DFT results

## Pd₂Pt₂NiCu₃ (P4/mmm, #123), m/n superlattice, m = 2, n = 2
DFT (PBEsol) results
ρ_calc: 13.56 g/cc
mean NN distance: 2.596 Å
lattice constant a: 3.850 Å
length of lattice vector c: 14.08 Å
mean Pd–neighbor distance (8 nearest neighbors): 2.602 Å
mean Pt–neighbor distance (8 nearest neighbors): 2.615 Å